Compound, System, Theory, Remark, Result
Ir(cyclo[CCH₂CH₂CHCHCH₂CH₂CH])(methylcyclopentadienyl)* → Ir(methylcyclopentadienyl)* + cyclo[CCH₂CH₂CHCHCH₂CH₂CH]* on the Ir(100) surface, -, rev-vdW-DF2, "this method puts whole depositions too far uphill; an adsorbate's ring lies on the surface, and has nearly left its metal", ΔE of reaction with adsorbates at infinite separation -0.31 eV
"a-SiO₂ (normal density, bond-switching model)", "reaction Si-O + H2 → Si-H + H-O of one molecule with one Si-O bond, lowest located in a site search for this bond type", r2SCAN on r2SCAN+rVV10 geometries, the same calculation in r2SCAN+rVV10 missed its lab check on reaction energies; the glass is a bond-switching model, overall reaction energy from the free gas molecule and guest-free glass to the product (negative if downhill) 0.31 eV
reaction AlH(iPr-amd)* → AlH* + iPr-amd* on Al-terminated NiAl(100), "iPr-amd: N,N'-diisopropylacetamidinate", RPBE//rev-vdW-DF2, this method puts whole depositions too far uphill, ΔE of reaction with adsorbates at infinite separation -0.94 eV
"3C-SiC(001) (2×1), H-covered apart from the site", "reaction SiH2Cl* + H* → SiH2* + HCl(g) (elimination from an adsorbed fragment; the group's Cl leaves with the other site's H, and its Si atom bonds to that site) at the two atoms of one dimer (Si-SiH2Cl and Si-H), 1.52 nm² supercell", r2SCAN+rVV10, not checked against measurements; other bonds change too, "reaction energy including product desorption 2.72 eV; reaction energy to the adsorbed products, before desorption 2.48 eV; energy of desorption of the gaseous product 0.24 eV"
the reaction Al(CH3)3* → Al(CH3)2* + CH3* on Al-terminated RuAl(100) precovered with 2.5 Me-amd per nm², "1.61 nm² cell, Me-amd: N,N'-dimethylacetamidinate", optB88-vdW//rev-vdW-DF2, this method puts whole depositions too far uphill, ΔE of reaction with adsorbates at infinite separation 0.08 eV
reaction BH₃* + Cl* → BH₂* + HCl* on Rh(211) precovered with 5.6 Cl per nm², supercell area of 1.07 nm², optB88-vdW//rev-vdW-DF2, not checked against measurements, ΔE of reaction with adsorbates at infinite separation 0.11 eV
the reaction Hf(CH3)* → Hf* + CH3* on Hf/N-terminated HfN(100), -, r2SCAN+rVV10//rev-vdW-DF2, this method puts whole depositions too far uphill, ΔE of reaction with adsorbates at infinite separation 0.61 eV
β-Si3N4(0001) with 6.0 NH2 and 6.0 NH per nm², "reaction N-SiH2(NHtBu)* + NH2 → N-SiH(NHtBu)* + NH3 (hydrogen abstraction by a radical; following N-H* + SiH2(NHtBu)2 → N-SiH2(NHtBu)* + tBuNH2; the grafted Si is bonded to one NH of the surface), 1.50 nm² cell", HSE06-D3(BJ)//r2SCAN+rVV10, not checked against measurements, "energy of the separated products relative to the separated reactants -0.86 eV; energy of reaction ΔEr at the most favourable site studied (reactants and products both separated) -0.94 eV; ΔE (separated reactants → adsorbed products, before desorption) -1.15 eV; volatile by-product desorption energy 0.29 eV"
bare (111)B face of InAs reconstructed with 2×2 periodicity, "reaction Ga(CH3)3(g) → Ga(CH3)2* + CH3* (dissociative adsorption) at two atoms of one trimer (bare As and bare As), 1.92 nm² supercell", RPBE//r2SCAN+rVV10, not checked against measurements; other bonds change too, energy change on going from the separated reactants to the product 1.13 eV
reaction Zr(MeCp)* → Zr(cyclo[C(CH3)CHCCHCH])* + H* on Al-terminated D023-ZrAl3(110), -, optB88-vdW//rev-vdW-DF2, this method puts whole depositions too far uphill, ΔE of reaction with adsorbates at infinite separation 0.61 eV
reaction Ru(dmbd)* → Ru(CH3C(CH)C(CH2)CH3)* + H* on Ru/Si-terminated CsCl-type RuSi(110) precovered with 14.4 Si per nm², "0.97 nm² cell, dmbd: 2,3-dimethylbutadiene", rev-vdW-DF2, this method puts whole depositions too far uphill; the surface itself rearranges; an adsorbed state may be short-lived, ΔE of reaction with adsorbates at infinite separation 0.51 eV
NiHCl(a) → NiCl(a) + H(a) on the Al-terminated (10-11) face of Ni₂Al₃, -, optB88-vdW//rev-vdW-DF2, this method puts whole depositions too far uphill, ΔE of reaction with adsorbates at infinite separation -0.07 eV